- BaCaMg [I4mm], under biaxial strain of -1% in the (110) plane: PET-OMat-S (machine-learned potential) volume 41.1 Å³/atom